Computed values

When orthorhombic perovskite SmFeO3 (at 300 K) is calculated with r2SCAN+U, the frequency at which the normalised accumulated lattice thermal conductivity reaches 50% is 64 cm⁻¹ and the frequency at which the normalised accumulated lattice thermal conductivity reaches 90% is 220 cm⁻¹.

When SrMoO4 (space group P21/c) (at 300 K) is calculated with r2SCAN, the frequency at which the normalised accumulated lattice thermal conductivity reaches 50% is 58 cm⁻¹ and the frequency at which the normalised accumulated lattice thermal conductivity reaches 90% is 324 cm⁻¹.

When GaAl3O6 (space group P-1) (at 600 K) is calculated with r2SCAN, the frequency at which the normalised accumulated lattice thermal conductivity reaches 50% is 95 cm⁻¹ and the frequency at which the normalised accumulated lattice thermal conductivity reaches 90% is 335 cm⁻¹.

We ran r2SCAN on BiInO3 (space group R-3) (at 300 K) and found that its frequency at which the normalised accumulated lattice thermal conductivity reaches 50% is 43 cm⁻¹ and its frequency at which the normalised accumulated lattice thermal conductivity reaches 90% is 231 cm⁻¹.

We ran r2SCAN+rVV10 on Ba7Br2Cl12 (space group P-6) (at 300 K) and found that its frequency at which the normalised accumulated lattice thermal conductivity reaches 50% is 28 cm⁻¹ and its frequency at which the normalised accumulated lattice thermal conductivity reaches 90% is 108 cm⁻¹.

When BaSc2S4 (space group Cmcm) (at 600 K) is calculated with r2SCAN, the frequency at which the normalised accumulated lattice thermal conductivity reaches 50% is 56 cm⁻¹ and the frequency at which the normalised accumulated lattice thermal conductivity reaches 90% is 200 cm⁻¹.

We ran r2SCAN+U on double perovskite Tb2NiMnO6 (at 300 K) and found that its frequency at which the normalised accumulated lattice thermal conductivity reaches 50% is 59 cm⁻¹ and its frequency at which the normalised accumulated lattice thermal conductivity reaches 90% is 191 cm⁻¹.

When Ba2ZnAsN (space group P21/m) (at 600 K) is calculated with r2SCAN+rVV10, the frequency at which the normalised accumulated lattice thermal conductivity reaches 50% is 40 cm⁻¹ and the frequency at which the normalised accumulated lattice thermal conductivity reaches 90% is 111 cm⁻¹.

When CuCoSnS4 (space group Imma) (at 300 K) is calculated with r2SCAN, the frequency at which the normalised accumulated lattice thermal conductivity reaches 50% is 46 cm⁻¹ and the frequency at which the normalised accumulated lattice thermal conductivity reaches 90% is 126 cm⁻¹.

We ran r2SCAN+rVV10 on AcBrClF (space group R3m) (at 300 K) and found that its frequency at which the normalised accumulated lattice thermal conductivity reaches 50% is 35 cm⁻¹ and its frequency at which the normalised accumulated lattice thermal conductivity reaches 90% is 87 cm⁻¹.

When ZnMn2GaO6 (space group P1) (at 600 K) is calculated with r2SCAN+U, the frequency at which the normalised accumulated lattice thermal conductivity reaches 50% is 69 cm⁻¹ and the frequency at which the normalised accumulated lattice thermal conductivity reaches 90% is 210 cm⁻¹.

When AgIn5Se8 (space group P-42m) (at 300 K) is calculated with r2SCAN+rVV10, the frequency at which the normalised accumulated lattice thermal conductivity reaches 50% is 29 cm⁻¹ and the frequency at which the normalised accumulated lattice thermal conductivity reaches 90% is 65 cm⁻¹.